{"compound": "orthorhombic LaGaO3", "system": "scandium substituting for lanthanum, site fraction 1/8", "method": "GAM", "theoretical widest gap near the Fermi level [eV]": 3.579, "theoretical gap between filled and empty levels [eV]": 3.579, "lab value": "undoped LaGaO3 (orthorhombic perovskite, Pnma): band gap = 4.4 eV"}